DFT results

CF3C(O)O* → CF2C(O)O* + F* on Ir(111) already carrying 5.8 × 10¹⁴ O adatoms/cm², periodic surface cell of 1.03 square nanometres; rev-vdW-DF2; C-F distance in the transition state (breaking bond) 2.06 Å; magnitude of the transition state's imaginary frequency (rigid slab) 271 cm-1; net Bader charge on the adsorbate in the transition state -0.78 e; zero-point correction to the forward barrier -0.09 eV